First-principles data

an O vacancy with added H near the interface of Si4O5N2 on Si(001), 0.3 Å into the amorphous Si4O5N2 from interface 1 / DFT-r2SCAN (remark: one site in one model; its depth differs with its charge; not checked against measurements) / binding energy (positive if bound) relative to interstitial H 4.3 Å into the amorphous Si4O5N2 (Fermi level at the CBM of Si) 0.52 eV